| Compound | Space group | Method | Density of states within about 0.2 eV of the Fermi level [states/eV per atom] |
|---|---|---|---|
| HfNbV2C4 | #10 | HSEsol+SOC | 0.352 |